Calculated properties

CO adsorbed on Si(100)-(2×1), with one H on each dimer atom, coverage 0.85 per nm², reacted: its C on 2 Si, inserted into a surface bond, and in the surface 1 Si-Si bond opened / r²SCAN+rVV10 (remark: not checked against measurements; other products may be lower) / reactive chemisorption energy, gas-phase reference (negative = exothermic) -0.31 eV
SiCl4 adsorbed on Ge(100)-(2×1) with one OH and one H per dimer, all OH on the same side of the row, coverage 0.78 per nm², reacted: split into SiOHCl3 (with OH from the surface, unbound) and Cl (on Ge), 1 Si-Cl bond opened / r²SCAN+rVV10 (remark: not checked against measurements; other products may be lower) / reactive chemisorption energy, gas-phase reference (negative = exothermic) -1.51 eV
adsorbed SiHCl3 on a hydroxylated wurtzite ZnO(10-10) slab with 3.0 terminal OH, 3.0 bridging OH and 3.0 H2O per square nanometre, coverage 0.75 per nm², reacted: split into SiOH2Cl2 (with OH from the surface, unbound) and Cl (on Zn), 1 Si-Cl bond opened / r²SCAN+rVV10 (remark: not checked against measurements; other products may be lower) / reactive chemisorption energy, gas-phase reference (negative = exothermic) -1.69 eV
CF adsorbate on the (101) surface of α-cristobalite SiO2 with a single silanol coverage of 4.9 per nm², coverage 0.61 per nm², reacted: CHOF (with OH from the surface, on Si) / r²SCAN+rVV10 (remark: this method missed its lab check; other products may be lower) / reactive chemisorption energy, gas-phase reference (negative = exothermic) -2.10 eV
CF4 adsorbed on clean cubic TaN(100) (distorted), coverage 0.65 per nm², reacted: split into CF2 (on Ta) and 2 × F (on Ta), 2 C-F bonds opened / rev-vdW-DF2 (remark: the same calculation in r2SCAN+rVV10 missed its lab check; the thin slab distorts; the surface is metastable, as it has a lower form; other products may be lower) / reactive chemisorption energy, gas-phase reference (negative = exothermic) -4.13 eV
GaEt3 adsorbed on bare NiSi(010), in the setting Pnma, whose b is the shortest axis, coverage 0.89 per nm², reacted: split into GaC2H5 (on Ni) and 2 × C2H5 (on Si), 2 Ga-C bonds opened / vdW-DF2 (remark: not checked against measurements; the thin slab distorts; the surface is metastable, as it has a lower form; other products may be lower) / reactive chemisorption energy, gas-phase reference (negative = exothermic) -2.25 eV
ClF3 adsorbed on Mo(110)-(2×1)-O with 0.5 ML O in threefold hollows, coverage 0.89 per nm², reacted: split into Cl (on Mo) and 3 × F (on Mo), 3 Cl-F bonds opened / rev-vdW-DF2 (remark: not checked against measurements) / reactive chemisorption energy, gas-phase reference (negative = exothermic) -11.11 eV
HF on fluorinated bixbyite In2O3(111) (3.4 bridging F/nm²), coverage 0.56 per nm², reacted: split into F (on In) and H (on O), 1 F-H bond opened / r²SCAN+rVV10 (remark: not checked against measurements; other products may be lower) / reactive chemisorption energy, gas-phase reference (negative = exothermic) -1.22 eV
SiH2I2 adsorbed on the hydroxylated bixbyite Y2O3 (111) surface (3.1 bridging OH nm⁻²), coverage 0.52 per nm², reacted: split into SiH2 (on O) and 2 × I (on Y), 2 I-Si bonds opened / RPBE-D3//r²SCAN+rVV10 (remark: not checked against measurements; other products may be lower) / reactive chemisorption energy, gas-phase reference (negative = exothermic) -4.24 eV
O3 adsorbed on Si0.5Ge0.5(100)-(2×1), with one Cl on each dimer atom, coverage 0.82 per nm², reacted: split into 2 × O (on Si) and O (on Ge and Si), 2 O-O bonds opened / ωB97M-V//r²SCAN+rVV10 (remark: not checked against measurements; one random arrangement of the alloy; other products may be lower) / reactive chemisorption energy, gas-phase reference (negative = exothermic) -13.25 eV
HCl on amorphous Si2N2O with NH2, OH and NH surface densities of 1.7, 3.4 and 3.4 nm⁻², coverage 0.85 per nm², reacted: split into Cl (unbound) and H (on N), 1 Cl-H bond opened / HSE06-D3//r²SCAN+rVV10 (remark: not checked against measurements; one small patch, and a learned potential made the glass; the surface is metastable, as it has a lower form; other products may be lower) / reactive chemisorption energy, gas-phase reference (negative = exothermic) -1.05 eV
Sn(tBu)(NMe2)3 adsorbed on bare Cu(111), coverage 0.67 per nm², reacted: split into SnC8H21N2 (on Cu) and C2H6N (on Cu), 1 Sn-N and 1 C-H bonds opened and 1 N-H bond formed / vdW-DF2 (remark: the same calculation in r2SCAN+rVV10 missed its lab check; other products may be lower) / reactive chemisorption energy, gas-phase reference (negative = exothermic) -1.40 eV
SiCl4 adsorbed on bare Ni(100), coverage 1.04 per nm², reacted: split into SiCl (on Ni) and 3 × Cl (on Ni), 3 Si-Cl bonds opened / vdW-DF2 (remark: the same calculation in r2SCAN+rVV10 missed its lab check; other products may be lower) / reactive chemisorption energy, gas-phase reference (negative = exothermic) -2.89 eV
MoF6 on amorphous Al2O3 (7.2 F per nm²), coverage 0.90 per nm², reacted: MoOF6 (with O from the surface, on Al) / RPBE-D3//r²SCAN+rVV10 (remark: not checked against measurements; one small patch, and a learned potential made the glass; the surface is metastable, as it has a lower form; other products may be lower) / reactive chemisorption energy, gas-phase reference (negative = exothermic) -2.00 eV
HF on GaN(10-10) with full NH2 coverage of the top Ga atoms and full H coverage of the top N atoms (one per atom), coverage 1.01 per nm², reacted: split into F (unbound) and H (on N), 1 F-H bond opened / ωB97M-V//r²SCAN+rVV10 (remark: not checked against measurements; other products may be lower) / reactive chemisorption energy, gas-phase reference (negative = exothermic) -0.99 eV
MoF6 adsorbate on a clean TiO2(101) substrate (anatase phase), coverage 0.86 per nm², reacted: split into MoF5 (on O and Ti) and F (on Ti), 1 Mo-F bond opened / RPBE-D3//r²SCAN+rVV10 (remark: not checked against measurements; other products may be lower) / reactive chemisorption energy, gas-phase reference (negative = exothermic) -1.79 eV
hexafluorobutadiene adsorbed on fluorinated monoclinic HfO2(001), with 7.6 bridging F per nm², coverage 0.95 per nm², reacted: split into C4F5 (on Hf and O) and F (on Hf), 1 C-F bond opened / ωB97M-V//r²SCAN+rVV10 (remark: not checked against measurements; one of several forms of this termination; the surface is metastable, as it has a lower form; other products may be lower) / reactive chemisorption energy, gas-phase reference (negative = exothermic) -2.29 eV
SiMe3(NMe2) adsorbed on bare β-Si3N4(0001), coverage 0.67 per nm², reacted: split into SiC4H11N (on N and Si), H (on N) and CH3 (on Si), 1 Si-C and 1 C-H bonds opened / ωB97M-V//r²SCAN+rVV10 (remark: not checked against measurements; the surface is metastable, as it has a lower form; other products may be lower) / reactive chemisorption energy, gas-phase reference (negative = exothermic) -5.75 eV
clean NiAl(110) with adsorbed O2, coverage 1.08 per nm², reacted: split into 2 × O (on Al and Ni), 1 O-O bond opened / RPBE (remark: the same calculation in r2SCAN+rVV10 missed its lab check) / reactive chemisorption energy, gas-phase reference (negative = exothermic) -5.61 eV
clean AlN(10-10) with adsorbed SF6, coverage 1.08 per nm², reacted: split into SF3 (on N) and 3 × F (on Al), 3 S-F bonds opened / RPBE-D3//r²SCAN+rVV10 (remark: not checked against measurements; other products may be lower) / reactive chemisorption energy, gas-phase reference (negative = exothermic) -5.35 eV
H2(ads) on clean Ir(111), coverage 0.98 per nm², reacted: split into 2 × H (on Ir), 1 H-H bond opened / vdW-DF2 (remark: the same calculation in r2SCAN+rVV10 missed its lab check; other products may be lower) / reactive chemisorption energy, gas-phase reference (negative = exothermic) -0.14 eV